First-principles data

crystal; system; method; remark; XPS chemical shift of Hf 4f7/2 from the substrate component [eV]
hydroxylated monoclinic HfO2 (-111) facet with 2.3 terminal OH and 2.3 μ-OH groups per nm²; "surface Hf atom (bonded to 6 O, and to F of the adsorbate; 1.5 Å below the adsorbate-free surface's top heavy atom) beside reacted SiMe3F (split into C3H9Si (on O) and F (on Hf)), adsorption density 0.76 nm⁻²"; HSE06 ΔSCF on r2SCAN+rVV10 geometries; "its lab check passed, but had no case like this; other products may be lower; less sure for a transition metal in a compound"; 0.13